Computed values

crystal	symmetry	case	theory	remark	result
ε-Ti2N	-	-	r²SCAN	-	electronic DOS in a window of about ±0.2 eV centered on the Fermi energy 0.458 states/eV per atom
HfNiGe	Pnma	-	GGA-PBEsol	-	atomic volume 15 Å^3/atom
IrNiCu	P3m1	at the lattice parameters of CoNiCu	r²SCAN	-	average nearest-neighbor distance 2.434 angstrom; mean distance between the iridium site and the 12 closest atoms 2.516 angstrom
NbNi4	I4/m	-	GGA-PBEsol	-	atomic volume 12 Å^3/atom
Cd3Zn2Se2Te3	R3m	-0.75% biaxial strain in the (0001) plane	GGA-PBEsol	-	atomic volume 29 Å^3/atom
Mg2Cd3SSe4	R3m	(0001) plane strained biaxially by -0.75%	r²SCAN	without LO-TO splitting	maximum zone-center phonon frequency (no LO-TO splitting) 333 cm-1
FeIr2Rh	I-4m2	at 2 gigapascals	r²SCAN	-	lattice parameter a 3.792 angstrom; cell length c 7.550 angstrom; volumetric mass density 16.62 g cm⁻³; average nearest-neighbor distance 2.675 angstrom; minimum first-shell distance around Rh 2.675 angstrom; maximum first-shell bond length around rhodium 2.681 angstrom
MgSc3O	Pmmm	-	r2SCAN+D3(BJ)	-	computed VBM–CBM gap 0.0 eV
Ba2ZrHfO6	Fm-3m	-	GGA-PBEsol	-	computed Eg^dir 3.360 eV
Zr3Au2Ga	P4/mmm	-	DFT-LDA	-	E_form -0.6 eV/atom
Sn2HfTe6	C2/m	on the lattice of Sn2TiTe6	rVV10	-	lowest ω_opt(Γ) (< 0 if imaginary) 22.65 cm-1
Mg2Cd2HgS5	Imm2	-	r²SCAN	-	lowest ω_opt(Γ) (< 0 if imaginary) 29.11 cm-1; mean electronic dielectric constant ε∞ 5.087; zero-frequency electronic refractive index (directional average) 2.255
Cs2KCo3Se6	C2/m	(100) plane strained biaxially by +1.2%	GGA-PBEsol	-	energy difference ΔE with respect to the unstrained lattice 1.698 meV per atom; ⟨σ∥⟩ (tension positive) 1.007 GPa
BaPbSnO4	Cmcm	-	SevenNet-0 (machine-learned potential)	-	atomic volume 16 Å^3/atom
YPtGe	P63mc	-	DFT-LDA	-	E_form -1.1 eV/atom
IF	Cmcm	-	PET-MAD-S 1.6+D3(BJ) (machine-learned potential)	doubtful: it relaxed to a cell whose proportions differ from the given one's by over 8%	ω_max(Γ) of the simulation cell 426.2 cm-1
Sr2Rh3Sn	R-3m	-	HSE	-	atomic volume 20 Å^3/atom
YNiB2	Amm2	-	r²SCAN	-	volumetric mass density 5.154 g cm⁻³; average nearest-neighbor distance 1.967 angstrom; lattice parameter a 3.828 angstrom; cell parameter along the b axis 4.791 angstrom; cell length c 5.945 angstrom; average distance from the B site to its first coordination shell 1.609 angstrom
NaLi3Sn2O6	P1	-	DFT-LDA	-	atomic volume 12 Å^3/atom
K2MgSnTe4	I-42m	-	WC	-	reciprocal of the direction-averaged inverse hole effective mass 0.627 m_e
Nb2GaC MAX phase	P63/mmc	-	CHGNet 0.3.0 (machine-learned potential)	-	atomic volume 15 Å^3/atom
Ba4LiZn3Ge4	I-42m	-	HSEsol	-	atomic volume 26 Å^3/atom
Zr2ZnAl	P4/mmm	-	GGA-PBEsol	-	atomic volume 18 Å^3/atom
Bi3AlS6	R3m	-	DFT-LDA	doubtful: it includes the strain energy of another functional's geometry	E_form -0.6 eV/atom